First-principles data

1. AgCu3 [P4/nmm]: WC cell volume per atom 13 A^3/atom